First-principles data

| compound | symmetry | case | functional | remark | result |
|---|---|---|---|---|---|
| HgMg2Zn2SeTe4 | Cm | +1% biaxial strain in the (010) plane | r²SCAN | - | longest distance from Mg to its first shell of neighbours 2.808 Å; strain normal to the (010) plane -0.788 % |
| BaSrHgSi | F-43m | - | PET-OMAD-S (machine-learned potential) | - | lowest optical phonon at the zone centre (negative if imaginary) 54.45 cm⁻¹ |
| Nb2Pd2GeSi | Pmc21 | - | AM05 | doubtful: it includes the strain energy of another functional's geometry | formation energy -0.7 eV per atom |
| Cd3Zn4SSe6 | Cm | +0.75% uniaxial strain along [010] | HSE06 | - | calculated smallest direct gap 1.933 eV; energy relative to the unstrained cell 0.233 meV/atom; uniaxial stress, positive in tension 0.471 GPa |
| Pb₃FeNb₂O₉ | P-3m1 | - | HSE06 | doubtful | calculated band gap 0.6 eV |
| h-TiAl₂ | - | at 1.5 GPa | LDA | - | density of states within about 0.2 eV of the Fermi level 0.444 states/eV per atom |
| Pr₂O₂Te | P-3m1 | - | MS-B86bl | - | net magnetic moment 0.8 μB per atom |
| WFeRu₆ | P4/mmm | - | HSE06 | not the ground state | density of states within about 0.4 eV of the Fermi level 0.836 states/eV per atom; spin polarisation near the Fermi level -1.46 %; largest spin moment on one atom 3.422 μB |
| FeRhPd₂ | P4/mmm | spin-parallel state | r²SCAN | - | net magnetic moment 1.3 μB per atom |
| Mg₃WPd₁₂ | P4/mmm | - | PBEsol | - | density of states within about 0.4 eV of the Fermi level 0.724 states/eV per atom |
| Sc₃GaAl₂N₆ | Cm | +1.6% strain applied along the [001] axis | r²SCAN | - | lattice constant a 11.39 Å; lattice constant b 3.336 Å; lattice constant c 7.821 Å; density 3.855 g/cm³; mean distance to the nearest neighbour 1.968 Å; shortest distance from Sc to its first shell of neighbours 2.036 Å |
| Zn₂Hg₂SSe₃ | P-42₁m | - | PBEsol | doubtful: two programs disagree under PBEsol | refractive index at 589 nm 3.131 |
| Ag₂CuAl₅ | Cmmm | - | EAM (force field) | - | volume 16 Å³ per atom |
| V₂TiReS₈ | Amm2 | - | r²SCAN | - | density of states within about 0.4 eV of the Fermi level 0.444 states/eV per atom |
| Sr2CoH5 | I4mm | on the lattice of Sr2IrH5 | MACE-MPA-0 (machine-learned potential) | - | elastic constant C44 20.27 GPa; Poisson's ratio (Hill average) 0.192; longitudinal speed of sound in a polycrystal 4.347 km/s; transverse speed of sound in a polycrystal 2.683 km/s; elastic Debye temperature 365.0 K |
| C₇H₅P | Pc | +0.5% strain applied along the [010] axis | HSE06+D3 | doubtful: the cell may not be fully relaxed | calculated smallest direct gap 4.169 eV; hole mass (harmonic mean over directions) 2.744 m_e; energy relative to the unstrained cell -0.066 meV/atom; uniaxial stress, positive in tension -0.016 GPa |